compound & case & theory & remark & ΔE of reaction with adsorbates at infinite separation [eV] \\
\hline
reaction Ru(cod)* + O* → Ru(cyclo[CCH2CH2CHCHCH2CH2CH])* + OH* on Ru(0001) & cod: 1,5-cyclooctadiene & rev-vdW-DF2 & this method puts whole depositions too far uphill & 0.25 \\
CCCHCCC* → CHCCC* + C2* on Mo(321) & - & r2SCAN+rVV10//rev-vdW-DF2 & not checked against measurements & -0.70 \\